DFT (r2SCAN) gives Ni3Ga (space group I4/mmm) an elastic constant C13 of 193.9 GPa, an elastic constant C33 of 230.6 GPa, an elastic constant C44 of 130.1 GPa, a Poisson's ratio (Hill average) of 0.347, a longitudinal speed of sound in a polycrystal of 5.688 km/s and a transverse speed of sound in a polycrystal of 2.752 km/s. DFT (r2SCAN) predicts that HfPdAg (space group I4mm) has an elastic constant C13 of 107.9 GPa, an elastic constant C33 of 243.0 GPa, an elastic constant C44 of 68.05 GPa and a Poisson's ratio (Hill average) of 0.332. DFT (r2SCAN) gives InAl4AsSb4 (space group I-4) (P = 1 GPa) an elastic constant C13 of 46.08 GPa, an elastic constant C33 of 91.10 GPa, an elastic constant C44 of 41.65 GPa, a Poisson's ratio (Hill average) of 0.274, a longitudinal speed of sound in a polycrystal of 4.777 km/s and a transverse speed of sound in a polycrystal of 2.665 km/s. DFT (LDA) gives RePd2Co (space group I4/mmm) an elastic constant C13 of 232.3 GPa, an elastic constant C33 of 442.7 GPa, an elastic constant C44 of 179.3 GPa, a Poisson's ratio (Hill average) of 0.310, a longitudinal speed of sound in a polycrystal of 5.709 km/s and a transverse speed of sound in a polycrystal of 2.994 km/s. DFT (PBEsol) predicts that CaB2S4 (space group I4/m) has an elastic constant C13 of 2.10 GPa, an elastic constant C33 of 136.7 GPa, an elastic constant C44 of 3.96 GPa and a Poisson's ratio (Hill average) of 0.306. DFT (r2SCAN) gives Fe5Ga (space group P4/mmm) (on the lattice of Fe5Si) an elastic constant C13 of 150.6 GPa, an elastic constant C33 of 319.1 GPa, an elastic constant C44 of 102.8 GPa, a largest spin moment on one atom of 2.785 μB and a Poisson's ratio (Hill average) of 0.335. DFT (LDA) gives PtAuSb2 (space group P-3m1) an elastic constant C13 of 88.02 GPa, an elastic constant C33 of 197.0 GPa, an elastic constant C44 of 20.54 GPa, a Poisson's ratio (Hill average) of 0.409, a longitudinal speed of sound in a polycrystal of 3.498 km/s and a transverse speed of sound in a polycrystal of 1.373 km/s. DFT (PBEsol) predicts that SrPb2Te3 (space group P-3m1) (on the lattice of SrSn2Te3) has an elastic constant C13 of 41.65 GPa, an elastic constant C33 of 69.92 GPa, an elastic constant C44 of 45.53 GPa, a Poisson's ratio (Hill average) of 0.281, a longitudinal speed of sound in a polycrystal of 3.364 km/s and a transverse speed of sound in a polycrystal of 1.856 km/s. DFT (PBEsol) predicts that BaPb3O4 (space group P-62c) has an elastic constant C13 of 16.18 GPa, an elastic constant C33 of 102.8 GPa, an elastic constant C44 of 24.73 GPa, a Poisson's ratio (Hill average) of 0.284, a longitudinal speed of sound in a polycrystal of 2.560 km/s and a transverse speed of sound in a polycrystal of 1.405 km/s. DFT (r2SCAN) predicts that NiSi (nickel monosilicide) (space group P4/mmm) has an elastic constant C13 of 173.2 GPa, an elastic constant C33 of 266.7 GPa, an elastic constant C44 of 9.43 GPa, a Poisson's ratio (Hill average) of 0.433, a longitudinal speed of sound in a polycrystal of 6.024 km/s and a transverse speed of sound in a polycrystal of 2.071 km/s. DFT (PBEsol) predicts that CdScPS (space group R3m) has an elastic constant C13 of 51.94 GPa, an elastic constant C33 of 94.51 GPa, an elastic constant C44 of 8.92 GPa, a Poisson's ratio (Hill average) of 0.412, a longitudinal speed of sound in a polycrystal of 4.633 km/s and a transverse speed of sound in a polycrystal of 1.791 km/s. optPBE-vdW gives SrLiSb (space group P63/mmc) an elastic constant C13 of 18.74 GPa, an elastic constant C33 of 48.09 GPa, an elastic constant C44 of 29.04 GPa, a Poisson's ratio (Hill average) of 0.177, a longitudinal speed of sound in a polycrystal of 4.109 km/s and a transverse speed of sound in a polycrystal of 2.573 km/s. BEEF-vdW predicts that Sr2SBr2 (space group R-3m) has an elastic constant C13 of 8.09 GPa, an elastic constant C33 of 19.72 GPa, an elastic constant C44 of 4.01 GPa and a Poisson's ratio (Hill average) of 0.287. DFT (r2SCAN) gives NaLiTa2S4 (space group P-3m1) an elastic constant C13 of 38.97 GPa, an elastic constant C33 of 147.4 GPa, an elastic constant C44 of 49.08 GPa, a Poisson's ratio (Hill average) of 0.222, a longitudinal speed of sound in a polycrystal of 5.146 km/s and a transverse speed of sound in a polycrystal of 3.077 km/s. Measurements on UAsSe (P4/nmm) find an ordered moment of 1.5 μB (ZrSiS type, for U). DFT (r2SCAN) predicts that UAsSe (space group P4/nmm) has an elastic constant C13 of 48.11 GPa, an elastic constant C33 of 129.2 GPa, an elastic constant C44 of 50.42 GPa, a largest spin moment on one atom of 2.539 μB, a Poisson's ratio (Hill average) of 0.251 and a longitudinal speed of sound in a polycrystal of 3.980 km/s. DFT (PBEsol) gives Ni4Ag5 (space group I4/mmm) an elastic constant C13 of 130.8 GPa, an elastic constant C33 of 196.3 GPa, an elastic constant C44 of 75.74 GPa, a largest spin moment on one atom of 0.367 μB, a Poisson's ratio (Hill average) of 0.347 and a longitudinal speed of sound in a polycrystal of 4.580 km/s.